First-principles data

formula	symmetry	case	method	remark	result
HZO (HfZrO4)	Pc, #7	nearest-neighbor Ti_Hf–F_O pair, polar orthorhombic phase, Hf and Zr in alternate (001) planes, charge -1, spin 1, on the O site with 2 Hf and 1 Zr at a mean 2.11 Å, about C1 symmetry, nucleus: Hf with 7 O at 2.06 to 2.22 Å, 3.38 Å from the atom with the most spin	r2SCAN on HSE06 geometries	hardly checked against measurements for such a metal; the isotropic part lacks core polarization	isotropic component of the ¹⁷⁷Hf hyperfine tensor 5.15 MHz; axial part (A∥ − A_iso)/2 of the ¹⁷⁷Hf hyperfine tensor -0.19 MHz
bond scission of adsorbed Ni(PF3)2 that gives Ni(PF3)* and PF3* on the Al-terminated (100) surface of NiAl	-	-	optB88-vdW//rev-vdW-DF2	the same calculation in rev-vdW-DF2 missed its lab check; the barrier may be far too high, as the top wasn't joined to the reactant; no saddle, as the path falls straight to the products	barrier along the proposed path, relative to the adsorbed reactant 0.49 eV
amorphous In-Ga-Zn oxide (In:Ga:Zn = 2:1:3)	-	In atom (with a share of the trapped electrons; neighbours O at 2.12, 2.14, 2.14 and 2.25 Å; nearest metal In at 3.18 Å; 2.01 Å from the defect) at an O vacancy (charge 0; the missing O was bonded to 3 In; nearest metals In at 1.9 Å, In at 2.0 Å, In at 2.6 Å, Ga at 2.7 Å and Ga at 3.2 Å)	HSE06 on r2SCAN geometries	such values missed their lab check, which had only other elements; a learned potential made the glass; the sign means little, as η is near 1	¹¹⁵In C_Q 82 MHz; EFG tensor asymmetry 0.82
initially bare amorphous InGaZnO4, then modified (added HBr: 0.9 per nm²)	-	recoil ejection of Br from the surface, kick along the outward normal to the Br atom, which has 2 Br-Zn bonds to the surface and is outermost, 1.16 nm² cell at 0 K, one trajectory after a recoil of 4.507 eV	r2SCAN molecular dynamics	the fragment may still share charge with the slab where its flight was stopped; a learned potential made the glass	force pulling the Br atom back toward the surface at 16.3 fs 1.82 eV/Å; force pulling the Br atom back toward the surface at 34.3 fs 1.86 eV/Å; force pulling the Br atom back toward the surface at 53.8 fs 1.56 eV/Å; force pulling the Br atom back toward the surface at 77.8 fs 1.10 eV/Å; force pulling the Br atom back toward the surface at 107.8 fs 0.55 eV/Å
non-crystalline In-Ga oxide of metal composition In:Ga = 1:1	-	O atom (bonded to 2 In and 1 Ga at 1.91 to 2.13 Å), defect-free, melt-quenched sample 6	r2SCAN with semicore states	such values missed their lab check; a learned potential made the glass	nuclear quadrupole coupling constant C_Q of ¹⁷O 4.79 MHz
glassy Nb2O5	-	one Kr atom, deepest energy well in a single cell, centered 2.72 Å from the closest atom of the undisturbed matrix, with a closest contact of 2.92 Å between Kr and O	PBE0-D3(BJ) on r2SCAN+rVV10 geometries	not checked against measurements; a learned potential made the glass	solution energy E_sol (gas-phase reference, negative = bound) 0.32 eV
iridium monosilicide (IrSi)	Pnma, #62	Li_i center	r²SCAN	-	Bader charge on Li 0.80 e; magnetic moment on the Li atom 0 μ_B; relaxation volume ΔV_rel 7.2 Å3; minimum Li-Si distance 2.18 Å; minimum Li-Ir distance 2.42 Å
h-BN	P63/mmc	O on N's site next to a vacancy of B, at the measured lattice, charge -2, C2 symmetry, atom: the defect's O, with 2 B as neighbours	r²SCAN	-	largest eigenvalue of the on-site force-constant matrix (all other atoms held fixed) 55.1 eV/Å²; on-site force constant along the intermediate principal axis (all other atoms fixed) 26.5 eV/Å²; smallest eigenvalue of the on-site force-constant matrix with all other atoms held fixed 5.17 eV/Å²
Zr occupying a single Si vacancy 4.2 Å below the MnP-type RhSi(011) surface with Si termination	-	b < a < c setting	RPBE on rescaled rev-vdW-DF2 geometries	the same calculation in rev-vdW-DF2 missed its lab check on pure metals; a whole plane shifted sideways, so it may depend on the slab's size	Zr_Si defect formation energy with chemical potentials from solid Zr and solid Si 1.33 eV
gas-phase abstraction Rh(C2H4)2(acac) + O → Rh(CH3C(O)CHC(CH2)O)(C2H4)2 + OH	-	acac: acetylacetonate	ωB97X-D3(BJ)	-	reaction entropy ΔS_r (298 K, 1 bar) 24.9 J/(mol K); change in zero-point energy on reaction -12.7 kJ/mol
the aqueous cleavage of the B-N bond of B(NH2)(OH)-NHB(NH2)2 (a cluster model of boron nitride) by water (helped by H3PO4)	-	3 further explicit waters, etchant at 1 mol/L, associative path	PBE0-D3(BJ)/SMD//B3LYP-D4	this method missed its lab check; probably overstates the barrier, as another protonated group would leave first	activation free energy at 25 °C (largest rise from the reactants or any earlier minimum) 32.2 kJ/mol; log10(k_Eyring/s⁻¹) per bond at 25 °C with 1 mol/L etchant 7.2
non-crystalline Ga2O3	-	O atom (bonded to 3 Ga; 2.91 Å from the defect) at interstitial H (charge +1; as a hydroxyl; nearest metals Ga at 2.4 Å, Ga at 2.5 Å, Ga at 3.0 Å, Ga at 3.1 Å and Ga at 3.2 Å)	r²SCAN	not checked against measurements; a learned potential made the glass; without the cell's charged background, about 0.2 eV higher per unit of positive charge; with the core hole its sign may differ	initial-state ΔBE(O 1s) vs. the O mean in the defect-free film 0.76 eV; initial-state oxygen 1s core-electron binding energy minus that of the same atom without the defect 0.17 eV
molybdenum (Mo)	Im-3m, #229	F-H complex (off-center substitutional F at the Mo site, interstitial H), supercell, N_sites = 108	r²SCAN	not checked against measurements; may include binding to the vacancy beside F; the interaction reaches far, so further shells and periodic images may matter	E_bind for the most energetically favourable geometry found (positive if bound) 0.987 eV
gas-phase abstraction Hf(N(CH3)2)3Cp + H → Hf(CH3NCH2)(N(CH3)2)2Cp + H2	-	-	transition-state theory with Eckart tunneling on ωB97M-V//ωB97X-D3(BJ)	not checked against measurements	log10 of the high-pressure-limit rate constant (cm³ molecule⁻¹ s⁻¹) at 100 °C -12.3; log10 of the high-pressure-limit rate constant (cm³ molecule⁻¹ s⁻¹) at 200 °C -12.0; log10 of the high-pressure-limit rate constant (cm³ molecule⁻¹ s⁻¹) at 300 °C -11.7; log10 of the high-pressure-limit rate constant (cm³ molecule⁻¹ s⁻¹) at 400 °C -11.5
amorphous 5:1:3 indium-gallium-zinc oxide	-	In atom (with a share of the trapped electrons; neighbours O at 2.12, 2.14, 2.31 and 2.56 Å; nearest metal In at 2.83 Å; 1.66 Å from the defect) at an O vacancy holding one H (charge -1; as H on metal; the missing O was bonded to 2 In and 2 Zn; nearest metals In at 1.7 Å, In at 2.0 Å, Zn at 2.3 Å, Zn at 2.9 Å and Ga at 3.6 Å)	r²SCAN	such values missed their lab check, which had only other elements; a learned potential made the glass; it may ionize in a larger cell; metals trap two of the electrons, and in HSE06 such forms are almost never as stable as charge +1; the sign means little, as η is near 1	¹¹⁵In C_Q 299 MHz; EFG tensor asymmetry 0.83
4H-silicon carbide	-	nearest-neighbor Ti_Si–Mg_Si pair, kk configuration on Si sites, total magnetic moment 2 μ_B for q = 0 and 1 μ_B for q = -1	DD-r2SCAN	the spin is unsure; from an extrapolated curve; such barriers missed their lab check, and real ones can be far lower	ΔE_b for hole capture, q = -1 (classical, from potential energy curves along the configuration coordinate) 0.24 eV